KHS(11-20) in R3m, No. 160, 9.8 Å thick film by r²SCAN -> valence band maximum below the vacuum level 5.07 eV
Ag2CdSiTe4(1 0 0) in I-42m, No. 121, 12.5 Å thick film by MS-PBEl -> valence band maximum below the vacuum level 5.51 eV
RbK2P(1 1 0) in Fm-3m, No. 225, 14.0 Å thick film by PBEsol -> valence band maximum below the vacuum level 2.48 eV
GaAlNP(1 1 0) in Pmc21, No. 26, 12.1 Å thick film by HISS -> valence band maximum below the vacuum level 6.02 eV
Sb6S4Te5 in C2/m, No. 12, free-standing 2D crystal, 2 layers thick by rVV10 -> valence band maximum below the vacuum level 5.37 eV
InAl3N2As2(11-20) in P3m1, No. 156, 5.5 Å thick film by LDA -> valence band maximum below the vacuum level 5.22 eV
SrTa2O6(11-20) in P-31m, No. 162, 10.6 Å thick film by TM -> valence band maximum below the vacuum level 7.55 eV
YAgSe2 in P-421m, (001) surface, 12.8 Å film by r²SCAN -> valence band maximum below the vacuum level 5.46 eV
Ba2SnTe3(0 0 1) in C2/c, No. 15, 13.6 Å thick film by PBEsol -> valence band maximum below the vacuum level 4.01 eV
CuZrF6 in C2/m, (001) surface, 12.4 Å film by SCAN+rVV10 -> valence band maximum below the vacuum level 8.09 eV
In2Al2PAs3(11-20) in P3m1, No. 156, 10.3 Å thick film by PBEsol -> valence band maximum below the vacuum level 5.16 eV
MgCd2Se3(10-10) in P-3m1, No. 164, 10.3 Å thick film by PBEsol -> valence band maximum below the vacuum level 5.00 eV